DFT results

Compound  Case  Theory  Remark  Result
Y/W co-substituted Pca2₁ ZrO2 (Y on 12.5% of cation sites, W on 6.25% of cation sites)  mechanically free, single Zr26Y4W2O64 SQS, monodomain, long axis as 1, polarization as 3, sign of P taken from the fluorite reference  r2SCAN meta-GGA  not checked against measurements  e33 -1.75 C/m2; e31 -2.39 C/m2; e32 -1.95 C/m2; e15 -0.38 C/m2; e24 0.61 C/m2
layer-ordered wurtzite AlN with La on 25% of cation sites, all in every second (0001) cation layer  monodomain state, Al36La12N48 cell at its equilibrium lattice parameters  r2SCAN+rVV10  not checked against measurements  e33 0.68 C/m2; e31 -0.38 C/m2; e15 -0.67 C/m2; e31,f -0.62 C/m2
wurtzite GaN with 8.33% Sc on the cation sublattice  single-domain (0001) epitaxial film, +1% biaxial strain, alloy modeled by one Ga44Sc4N48 SQS  r2SCAN+rVV10  not checked against measurements  e33 1.16 C/m2; e31 -0.39 C/m2; e15 -0.24 C/m2; e31,f -0.75 C/m2
wurtzite AlN with 33.3% Mg and 16.7% V on the cation sublattice  zero stress, one Al24Mg16V8N48 special quasirandom structure (SQS), single-domain  HSE06 hybrid DFT  not checked against measurements; functionals disagree widely  e33 2.06 C/m2
polar orthorhombic (Pca21) Hf0.5Zr0.5O2 with Mg on 3.12% of the cation sites and compensating vacancies on 1.56% of the O sites  film orientation (111), biaxial strain +1%, alloy model: one Zr16Hf15MgO63 SQS, domain state: single, tensor axes: 1 = long axis, 3 = P direction from the fluorite reference  DFT-LDA  not checked against measurements  e33 -1.30 C/m2; e31 -1.15 C/m2; e32 -1.45 C/m2; e15 -0.17 C/m2; e24 0.78 C/m2
polar orthorhombic (Pca21) Hf0.5Zr0.5O2 with Yb on 12.5% of the cation sites and compensating vacancies on 3.12% of the O sites  mechanically free, single Hf14Zr14Yb4O62 SQS, monodomain, long axis as 1, polarization as 3, sign of P taken from the fluorite reference  r2SCAN+rVV10  not checked against measurements; functionals disagree widely  e33 -0.67 C/m2
polar orthorhombic (Pca21) HfO2 with Sc on 6.25% of the cation sites and compensating vacancies on 1.56% of the O sites  film orientation (001), biaxial strain -1%, alloy model: one Hf30Sc2O63 SQS, domain state: single, tensor axes: 1 = long axis, 3 = P direction from the fluorite reference  DFT-LDA  not checked against measurements  e33 -1.07 C/m2; e31 -0.78 C/m2; e32 -1.28 C/m2; e15 -0.04 C/m2; e24 0.76 C/m2
wurtzite AlN with 8.33% B on the cation sublattice  single-domain (0001) epitaxial film, -1% biaxial strain, alloy modeled by one Al44B4N48 SQS  DFT-LDA  not checked against measurements  e33 1.36 C/m2; e31 -0.69 C/m2; e15 -0.39 C/m2; e31,f -1.08 C/m2
wurtzite GaN with Sc on 58.3% of the cation sites  stress-free, one quasi-random Sc28Ga20N48 cell, single domain  r2SCAN+rVV10  not checked against measurements  e33 4.03 C/m2; e31 -0.80 C/m2; e15 -0.11 C/m2; e31,f -5.49 C/m2
wurtzite GaN with 8.33% Y on the cation sublattice  single-domain (0001) epitaxial film, -3% biaxial strain, alloy modeled by one Ga44Y4N48 SQS  DFT-LDA  not checked against measurements  e33 0.62 C/m2; e31 -0.75 C/m2; e15 -0.53 C/m2; e31,f -0.95 C/m2
cerium-doped HfO2 in the polar Pca2_1 phase, Ce on 6.25% of cation sites  film orientation (001), biaxial strain +1%, alloy model: one Hf30Ce2O64 SQS, domain state: single, tensor axes: 1 = long axis, 3 = P direction from the fluorite reference  DFT-LDA  not checked against measurements  e33 -1.82 C/m2; e31 -1.62 C/m2; e32 -1.44 C/m2; e15 -0.24 C/m2; e24 0.64 C/m2
polar orthorhombic (Pca21) Hf0.75Zr0.25O2 with Sc on 6.25% of the cation sites and compensating vacancies on 1.56% of the O sites  mechanically free, single Hf23Zr7Sc2O63 SQS, monodomain, long axis as 1, polarization as 3, sign of P taken from the fluorite reference  HSE06 hybrid DFT  not checked against measurements  e33 -1.15 C/m2; e31 -1.63 C/m2; e32 -1.36 C/m2; e15 -0.26 C/m2; e24 0.55 C/m2
polar orthorhombic (Pca21) HfO2 with La on 12.5% of the cation sites, Ti on 6.25% of the cation sites and compensating vacancies on 3.12% of the O sites  stress-free, one quasi-random Hf26La4Ti2O62 cell, single domain, axis 1 the long one and 3 along the polarization as counted from fluorite  r2SCAN meta-GGA  not checked against measurements; the polar phase is strongly distorted; functionals disagree widely  e33 -0.99 C/m2
polar orthorhombic (Pca21) Hf0.5Zr0.5O2 with Ba on 3.12% of the cation sites and compensating vacancies on 1.56% of the O sites  film orientation (111), biaxial strain +2%, alloy model: one Zr16Hf15BaO63 SQS, domain state: single, tensor axes: 1 = long axis, 3 = P direction from the fluorite reference  DFT (PBEsol)  not checked against measurements  e33 -1.38 C/m2; e31 -2.31 C/m2; e32 -1.85 C/m2; e15 -0.46 C/m2; e24 0.61 C/m2
polar orthorhombic (Pca21) Hf0.5Zr0.5O2 with Gd on 6.25% of the cation sites and compensating vacancies on 1.56% of the O sites  film orientation (111), biaxial strain +2%, alloy model: one Hf15Zr15Gd2O63 SQS, domain state: single, tensor axes: 1 = long axis, 3 = P direction from the fluorite reference  DFT-LDA  not checked against measurements  e33 -1.38 C/m2; e31 -1.45 C/m2; e32 -1.66 C/m2; e15 -0.18 C/m2; e24 0.80 C/m2
wurtzite ZnO with uncompensated vacancies on 4.17% of the O sites  stress-free, Zn48O46 cell, single domain  r2SCAN+rVV10  not checked against measurements  e33 1.27 C/m2; e31 -0.58 C/m2; e15 -0.45 C/m2; e31,f -1.22 C/m2
cerium-doped HfO2 in the polar Pca2_1 phase, Ce on 12.5% of cation sites  film orientation (111), biaxial strain 0%, alloy model: one Hf28Ce4O64 SQS, domain state: single, tensor axes: 1 = long axis, 3 = P direction from the fluorite reference  r2SCAN+rVV10  not checked against measurements  e33 -1.51 C/m2; e31 -1.48 C/m2; e32 -1.35 C/m2; e15 -0.17 C/m2; e24 0.65 C/m2
polar orthorhombic (Pca21) ZrO2 with Fe on 18.8% of the cation sites and compensating vacancies on 4.69% of the O sites  stress-free, one quasi-random Zr26Fe6O61 cell, single domain, axis 1 the long one and 3 along the polarization as counted from fluorite  r2SCAN meta-GGA  not checked against measurements  e33 -2.51 C/m2; e31 -2.62 C/m2; e32 -2.33 C/m2; e15 -0.39 C/m2; e24 0.54 C/m2
wurtzite ZnO with 4.17% Li and 4.17% Sc on the cation sublattice  zero stress, one Zn44Li2Sc2O48 special quasirandom structure (SQS), single-domain  HSE06 hybrid DFT  not checked against measurements  e33 1.23 C/m2; e31 -0.56 C/m2; e15 -0.41 C/m2; e31,f -1.17 C/m2
wurtzite AlN with Be on 12.5% of the cation sites and Si on 12.5% of the cation sites  stress-free, one quasi-random Al36Be6Si6N48 cell, single domain  r2SCAN meta-GGA  not checked against measurements  e33 1.18 C/m2; e31 -0.48 C/m2; e15 -0.23 C/m2; e31,f -0.80 C/m2
wz-Zn0.67Mg0.33O with Y and compensating vacancies on 8.33% and 4.17% of the cation lattice sites, respectively  zero stress, one Zn26Mg16Y4O48 special quasirandom structure (SQS), single-domain  HSE06 hybrid DFT  not checked against measurements  e33 1.40 C/m2; e31 -0.75 C/m2; e15 -0.54 C/m2; e31,f -1.55 C/m2
tin-doped Hf0.5Zr0.5O2 in the polar Pca2_1 phase, Sn on 6.25% of cation sites  film orientation (001), biaxial strain -2%, alloy model: one Hf15Zr15Sn2O64 SQS, domain state: single, tensor axes: 1 = long axis, 3 = P direction from the fluorite reference  r2SCAN meta-GGA  not checked against measurements  e33 -0.90 C/m2; e31 -1.35 C/m2; e32 -1.71 C/m2; e15 -0.15 C/m2; e24 0.73 C/m2
wurtzite GaN with Mg on 25% of the cation sites and Ge on 25% of the cation sites  stress-free, one quasi-random Ga24Mg12Ge12N48 cell, single domain  DFT (PBEsol)  not checked against measurements  e33 0.93 C/m2; e31 -0.44 C/m2; e15 -0.29 C/m2; e31,f -0.70 C/m2
polar orthorhombic (Pca21) HfO2 with Gd on 6.25% of the cation sites and compensating vacancies on 1.56% of the O sites  film orientation (001), biaxial strain +2%, alloy model: one Hf30Gd2O63 SQS, domain state: single, tensor axes: 1 = long axis, 3 = P direction from the fluorite reference  DFT-LDA  not checked against measurements  e33 -1.98 C/m2; e31 -2.08 C/m2; e32 -1.57 C/m2; e15 -0.41 C/m2; e24 0.51 C/m2
wurtzite BeO with 50% Zn on the cation sublattice  zero stress, one Be24Zn24O48 special quasirandom structure (SQS), single-domain  DFT-LDA  not checked against measurements  e33 1.15 C/m2; e31 -0.46 C/m2; e15 -0.33 C/m2; e31,f -0.90 C/m2
wurtzite Al0.67Sc0.33N with Be on 6.25% of the cation sites and compensating vacancies on 2.08% of the N sites  stress-free, one quasi-random Al29Sc16Be3N47 cell, single domain  DFT-LDA  not checked against measurements  e33 2.91 C/m2; e31 -0.75 C/m2; e15 -0.27 C/m2; e31,f -2.85 C/m2
wurtzite Al0.67Sc0.33N with 2.08% In on the cation sublattice  zero stress, one Al31Sc16InN48 special quasirandom structure (SQS), single-domain  HSE06 hybrid DFT  not checked against measurements  e33 2.49 C/m2; e31 -0.72 C/m2; e15 -0.24 C/m2; e31,f -2.32 C/m2
layer-ordered wurtzite GaN with Sc on 41.7% of cation sites, all in every second (0001) cation layer  monodomain state, Ga28Sc20N48 cell at its equilibrium lattice parameters  HSE06 hybrid DFT  not checked against measurements  e33 1.40 C/m2; e31 -0.39 C/m2; e15 -0.29 C/m2; e31,f -1.09 C/m2
wurtzite AlN with 25% Sr and 25% Zr on the cation sublattice  zero stress, one Al24Sr12Zr12N48 special quasirandom structure (SQS), single-domain  r2SCAN+rVV10  not checked against measurements  e33 1.99 C/m2; e31 -0.44 C/m2; e15 -0.35 C/m2; e31,f -1.80 C/m2
polar orthorhombic (Pca21) Hf0.5Zr0.5O2 with Nb on 6.25% of the cation sites and N on 3.12% of the anion sites  stress-free, one quasi-random Hf15Zr15Nb2O62N2 cell, single domain, axis 1 the long one and 3 along the polarization as counted from fluorite  r2SCAN+rVV10  not checked against measurements  e33 -1.53 C/m2; e31 -2.00 C/m2; e32 -1.87 C/m2; e15 -0.34 C/m2; e24 0.78 C/m2
wurtzite GaN with 8.33% Zn and 8.33% Zr on the cation sublattice  single-domain (0001) epitaxial film, 0% biaxial strain, alloy modeled by one Ga40Zn4Zr4N48 SQS  DFT (PBEsol)  not checked against measurements  e33 1.19 C/m2; e31 -0.51 C/m2; e15 -0.29 C/m2; e31,f -0.89 C/m2
wurtzite GaN with 16.7% Gd on the cation sublattice  single-domain (0001) epitaxial film, +2% biaxial strain, alloy modeled by one Ga40Gd8N48 SQS  DFT-LDA  not checked against measurements  e33 1.69 C/m2; e31 -0.46 C/m2; e15 -0.24 C/m2; e31,f -1.14 C/m2